| Compound | Symmetry | Functional | Electronic DOS at the Fermi energy [per eV per atom] |
|---|---|---|---|
| Ca2Ga2Mg | C2/m, monoclinic | DFT (r2SCAN) | 0.66 |
| Al4Ta | I4/m, tetragonal | DFT (r2SCAN) | 0.54 |
| Ca2MgSi4Zn3 | P-4m2, tetragonal | DFT (r2SCAN) | 0.19 |
| SmZnGa | P63/mmc | DFT (r2SCAN) | 0.39 |
| NiP3Si3 | P2_1, monoclinic | DFT (r2SCAN) | 0.33 |
| Sc4AgGaAl2 | R-3m | DFT (r2SCAN) | 0.71 |
| HfIn2Pd4Zr | P-6m2, hexagonal | DFT (r2SCAN) | 0.58 |
| YbY2RhPd2Pb3 | Amm2 | DFT (r2SCAN) | 0.85 |
| S2ScY | R3m, rhombohedral | DFT (r2SCAN) | 0.20 |
| Ta5Fe4P4 | I4/m | DFT (r2SCAN) | 0.48 |
| Ce4Se3Sn | I4/mmm, tetragonal | r²SCAN+rVV10 | 0.57 |
| Cu2Ga4La3 | Cm, monoclinic | DFT (r2SCAN) | 0.47 |